We ran r2SCAN+rVV10 on wurtz-stannite Cu₂HgSiS₄(010) deposited on tetragonal copper gallium sulfide (101) and found that its work of separation is 0.307 J/m², its shortest distance across is 2.23 Å and its interface dipole is -0.203 eV.
When P63/m Sr3GaN3(10-11) on I-42d AgAlTe2(101) is calculated with r2SCAN+rVV10, the work of separation is 0.894 J/m², the shortest distance across is 2.12 Å and the interface dipole is -2.41 eV.
We ran r2SCAN+rVV10 on Cmcm MgTi2O5(110) on Pnma SrCO3(101) and found that its work of separation is 0.773 J/m², its shortest distance across is 1.99 Å and its interface dipole is 0.199 eV.
When P-3m1 La2O3(0001) on R-3m KSmS2(0001) is calculated with r2SCAN+rVV10, the work of separation is 0.401 J/m², the shortest distance across is 2.91 Å and the interface dipole is 1.37 eV.
When 413 MAX phase AlTi₄N₃(0001) deposited on orthorhombic calcium zirconate (001) is calculated with r2SCAN+rVV10 (remark: this method failed a lab check: work of separation), the work of separation is 2.46 J/m².
We ran r2SCAN+rVV10 on Fm-3m Au(110) on Fm-3m PbF2(110) (remark: this method failed a lab check: work of separation) and found that its work of separation is 0.647 J/m².
When cubic sodium chloride (100) deposited on orthorhombic thallium iodide (111) is calculated with r2SCAN+rVV10, the work of separation is 0.208 J/m², the shortest distance across is 3.30 Å and the interface dipole is -0.0974 eV.
We ran r2SCAN+rVV10 on β-Zr₂N₂S(0001) deposited on rhombohedral KTbS₂(0001) and found that its work of separation is 0.273 J/m², its shortest distance across is 2.88 Å and its interface dipole is 2.21 eV.
When Pm-3m HoTl(110) on Fm-3m Cu(100), fit 3 is calculated with r2SCAN+rVV10, the work of separation is 2.52 J/m², the shortest distance across is 2.72 Å and the contact potential is -0.782 eV.
When R3m Sb2TeSe2(0001) on F-43m CdS(111)A is calculated with r2SCAN+rVV10, the work of separation is 0.372 J/m², the shortest distance across is 3.19 Å and the interface dipole is -0.603 eV.
When Ag(111) on TiAl-ended Ti3AlC(111) (antiperovskite structure) is calculated with r2SCAN+rVV10, the work of separation is 2.96 J/m², the work of adhesion (at most twice the metal's surface energy) is 2.48 J/m², the contact angle is 0 degrees and the spacing is 2.40 Å.
We ran r2SCAN+rVV10 on fcc silver(111) deposited on aragonite-type lanthanum borate (101), fit 3 (remark: this method failed a lab check: work of separation) and found that its work of separation is 0.640 J/m².
We ran r2SCAN+rVV10 on monoclinic tantalum diantimonide (001) deposited on cubic NiMnSb(110) and found that its work of separation is 2.43 J/m², its shortest distance across is 2.64 Å and its contact potential is -0.717 eV.
We ran r2SCAN+rVV10 on P6/mmm VB2(10-12) on Fm-3m TiC(100) and found that its work of separation is 4.09 J/m², its shortest distance across is 1.66 Å and its contact potential is -0.716 eV.
When fcc gold(111) deposited on orthorhombic barium carbonate (100) is calculated with r2SCAN+rVV10 (remark: this method failed a lab check: work of separation), the work of separation is 0.539 J/m².
When trigonal tantalum hemicarbide (01-11) deposited on monoclinic yttrium disilicate (110) is calculated with r2SCAN+rVV10 (remark: this method failed a lab check: work of separation), the work of separation is 1.52 J/m².
When P63/mmc Zr(10-10) on Cmcm SrSn(010) is calculated with r2SCAN+rVV10, the work of separation is 1.71 J/m², the shortest distance across is 3.01 Å and the contact potential is 1.72 eV.
When tetragonal titanium hydride (101) deposited on orthorhombic chrome carbide (001) is calculated with r2SCAN+rVV10, the work of separation is 3.42 J/m², the shortest distance across is 1.69 Å and the contact potential is -0.591 eV.
We ran r2SCAN+rVV10 on A15 trichromium silicide (100) deposited on hexagonal samarium(0001), fit 2 and found that its work of separation is 3.46 J/m², its shortest distance across is 2.86 Å and its contact potential is 1.55 eV.
When rhombohedral barium hexafluorostannate (01-12) deposited on cubic titanium cobalt antimonide (110) is calculated with r2SCAN+rVV10, the work of separation is 1.56 J/m², the shortest distance across is 1.92 Å and the interface dipole is 0.252 eV.
We ran r2SCAN+rVV10 on Cmcm ZrSi2(001) on P6/mmm SrAg5(10-10) and found that its work of separation is 1.76 J/m², its shortest distance across is 2.41 Å and its contact potential is 0.116 eV.
We ran r2SCAN+rVV10 on Fm-3m Rh(111) on Cmcm InBr(010), fit 2 (remark: this method failed a lab check: work of separation) and found that its work of separation is 1.41 J/m².
We ran r2SCAN+rVV10 on monoclinic niobium diantimonide (20-1) deposited on fcc copper(110) and found that its work of separation is 2.26 J/m², its shortest distance across is 2.47 Å and its contact potential is 0.276 eV.
We ran r2SCAN+rVV10 on rhombohedral nickel subsulfide (10-11) deposited on orthorhombic iron diselenide (101) (remark: this method failed a lab check: work of separation) and found that its work of separation is 1.31 J/m².